[PBEsol] NbTaN₂ in P6̄m2, hexagonal, P6̄m2-type order, 62% pairs of dissimilar atoms: formation energy from the elements = -1.37 eV/atom
[WC] FeSn₂ in I4/mcm, tetragonal, FM spin arrangement (remark: doubtful: it includes the strain energy of another functional's geometry): formation energy from the elements = -0.06 eV/atom
[PBEsol] LaYTi2O6 in P4/mmm (remark: doubtful: it includes the strain energy of another functional's geometry): formation energy from the elements = -3.40 eV/atom
[PBEsol] Hf₈Al₂C₃N₃ in P3̄m1, trigonal: formation energy from the elements = -1.35 eV/atom
[PET-MAD-S 1.6 (machine-learned potential)] Pb₃Zn₂SeTe₄ in C2/m, monoclinic: formation energy from the elements = -0.45 eV/atom
[r²SCAN+rVV10] WSTe in R3m (remark: doubtful: it includes the strain energy of another functional's geometry): formation energy from the elements = -0.45 eV/atom
[revPBE] Sn₃SSeTe in Imm2, orthorhombic: formation energy from the elements = -0.39 eV/atom
[PET-OMat-S (machine-learned potential)] Mg₄SSe₂Te in Pm, monoclinic: formation energy from the elements = -1.18 eV/atom